Calculations on MnPdSeS3 (space group Cm) with rev-vdW-DF2 yield a calculated density of 5.195 g/cm3, a mean NN distance of 2.351 angstrom, a lattice parameter a of 11.72 angstrom, a cell parameter along the b axis of 3.492 angstrom, a lattice constant c of 6.092 angstrom and a conventional unit-cell parameter β of 120.4 degrees.